formula & space group & case & functional & remark & result & measured \\
\hline
CdI2-type magnesium iodide & P$\bar{3}$m1 & - & LDA & - & calculated minimum direct band gap 3.448 eV & - \\
luzonite-type In$_{0.25}$Ga$_{0.75}$N & - & - & GFN1-xTB (tight binding) & - & arithmetic mean of the Voigt and Reuss shear moduli 45.32 GPa; modulus of elasticity (Hill average) 117.0 GPa; mixing energy relative to GaN and InN in the F$\bar{4}$3m structure -50.90 meV/atom; Poisson's ratio (Hill) 0.291; hardness (Vickers, empirical estimate) 6.843 GPa; longitudinal sound speed in the polycrystalline material 5.186 km s⁻¹ & - \\
α-bismuth arsenate & - & neutral interstitial H, supercell size: 24 atoms & r²SCAN & - & largest displacement of a host atom 0.540 angstrom & - \\
face-centered cubic rhodium & - & (311) surface, d$_{slab}$ = 6.8 Å & BLYP & - & surface energy γ 1.8 J/m2 & - \\
ZnSiN2 & P3m1 & - & optB88-vdW & - & bulk modulus K 159 GPa & - \\
ordered Cd$_{0.5}$Zn$_{0.5}$S$_{0.5}$Se$_{0.5}$ & R3m & (11$\bar{2}$0) surface, d$_{slab}$ = 6.1 Å & PBEsol & - & surface energy γ 0.4 J/m2 & - \\
ordered Sn$_{0.25}$Si$_{0.75}$ & P3m1 & (11$\bar{2}$0) surface, H-terminated 4.1 Å slab & PET-OMAD-S (machine-learned potential) & - & γ (relative to bulk and molecular H$_{2}$) 0.154 J/m2 & - \\
Al$_{2}$AsPO$_{8}$ & I$\bar{4}$ & - & LDA & doubtful: it includes the strain energy of another functional's geometry & formation enthalpy -2.6 eV/atom & - \\
HfSiC$_{2}$ & P6$_{3}$mc & Sb at the Si position, +0.8% biaxial strain in the (0001) plane (indexed on the ordered cell), 1 in 8 & PBEsol & - & a 3.369 angstrom; lattice parameter c 10.83 angstrom; average nearest-neighbor distance at the 4-coordinate dopant site 2.158 angstrom; volumetric strain based on volume per atom 1.743 % & - \\
cubic lanthanum trihydride & - & - & PBEsol & - & a 5.501 angstrom; D$_{calc}$ 5.664 g cm⁻³; average nearest-neighbour interatomic distance 2.382 angstrom; shortest interatomic distance d$_{min}$ 2.382 angstrom & a = 5.604 Å (cubic, 298 K, extrapolated from high temperature data), density = 5.35 g/cm³ \\
ordered InGa$_{0.5}$Al$_{0.5}$O$_{3}$ & R3 & Ge at the Al position, on 1 of 4 sublattice sites & PBEsol & - & calculated max. energy gap near E$_{F}$ 1.808 eV; calculated energy gap between occupied and unoccupied states 0.000 eV & - \\
CdNiCl$_{4}$ & C2/m & free-standing 2D crystal, layer number N = 1 & r2SCAN+rVV10 & - & valence band maximum below the vacuum level 7.8 eV & - \\
CdHgZnTe3 & Imm2 & (010) surface, 9.2 Å film & MACE-MPA-0 (machine-learned potential) & - & surface energy γ 0.1 J/m2 & - \\
ordered Mg$_{0.25}$Cd$_{0.5}$Zn$_{0.25}$O & Pmmm & - & r²SCAN & doubtful: the cell and its end members may not have kept one structure & mixing energy relative to Mg$_{3}$ZnO$_{4}$ and Cd$_{3}$ZnO$_{4}$ in the Pmmm structure 102.6 meV/atom & - \\
MgYAg & P$\bar{6}$2m & (10$\bar{1}$0) surface, d$_{slab}$ = 13.1 Å & r²SCAN & - & average nearest-neighbour interatomic distance 2.907 angstrom; z$_{max}$ − z$_{min}$ of the slab's atomic positions 11.75 angstrom; shortest interatomic distance d$_{min}$ 2.787 angstrom & - \\
SnGeSiN4 & Pm & neutral N vacancy (site 3 of 8), 28-atom cell & optB88-vdW & - & calculated max. energy gap near E$_{F}$ 1.193 eV; calculated energy gap between occupied and unoccupied states 0.000 eV & - \\
ε-iron monosilicide & P2$_{1}$3 & (001) surface, d$_{slab}$ = 6.6 Å & LDA & doubtful: it includes the strain energy of another functional's geometry & surface energy γ 2.9 J/m2 & - \\
GaBP$_{2}$ & R3m & (11$\bar{2}$0) surface, d$_{slab}$ = 7.0 Å & HSE06@PBE & - & calculated electronic band gap 1.4 eV & - \\
ordered Sn$_{0.5}$Ge$_{0.5}$O$_{2}$ & Cmmm & - & PBEsol & - & cell volume per atom 11 Å³ per atom & - \\
LaNi$_{2}$P$_{2}$ & I4/mmm & neutral P monovacancy, supercell size: 25 atoms & rSCAN & - & N(E) within ~0.4 eV of E$_{F}$ 0.495 states/eV per atom & - \\
Ta2O5 & Pmmn & - & PBEsol & - & formation enthalpy -2.9 eV/atom & Ta2O5 (phase not stated): formation enthalpy = -486 kcal/mol (298 K) \\
KSnAs & - & (10$\bar{1}$0) slab, around 7 Å in thickness & r²SCAN & - & valence band maximum below the vacuum level 3.3 eV & - \\
Sn$_{3}$S$_{5}$Se & P3m1 & P at the S position (site 1 of 5), on 1 of 20 sublattice sites & PBE+D3(BJ) & - & substitutional energy 2.0 eV & - \\
AlInN2 & P3m1 & - & PBE & - & D$_{calc}$ 5.324 g cm⁻³; average nearest-neighbour interatomic distance 1.969 angstrom; avg. distance from Al to its 4 NNs 1.973 angstrom; avg. distance from In to its 4 NNs 2.133 angstrom & - \\
CuPt-type In$_{0.5}$Al$_{0.5}$P & - & (11$\bar{2}$0) surface, d$_{slab}$ = 6.0 Å & PBEsol & - & surface energy γ 0.8 J/m2 & - \\
Ag$_{4}$WO$_{4}$ & I4/mmm & (001) surface, d$_{slab}$ = 9.7 Å & PBEsol & - & electron affinity χ 3.9 eV & - \\
TaCo$_{2}$Al & P4/mmm & - & PET-OMat-S (machine-learned potential) & - & formation enthalpy -0.4 eV/atom & - \\
Mg6Zn2Te7I & Cm & close pair & HSE06 & - & calculated energy gap between occupied and unoccupied states 1.367 eV & - \\
beta-Sn3N4 & P63/m & Al substituting for Sn, 1 in 12 & PBEsol & - & substitutional energy -1.6 eV & - \\
PbSn$_{2}$Se$_{3}$ & P$\bar{3}$m1 & - & PET-MAD-S 1.6 (machine-learned potential) & - & cell volume per atom 28 Å³ per atom & - \\
Li$_{6}$VBr$_{8}$ & I4/mmm & - & LDA & - & highest spin magnetic moment among all atomic sites 2.457 Bohr magnetons & - \\
Be$_{2}$Mn & P6$_{3}$/mmc & - & rVV10 & - & N(E) within ~0.4 eV of E$_{F}$ 0.652 states/eV per atom & - \\